| formula | space group | case | theory | remark | hole mass (harmonic mean over directions) [m_e] |
|---|---|---|---|---|---|
| MgGe₃Cd₂O₆ | P4mm | external pressure of 3 GPa | rev-vdW-DF2 | doubtful | 1.762 |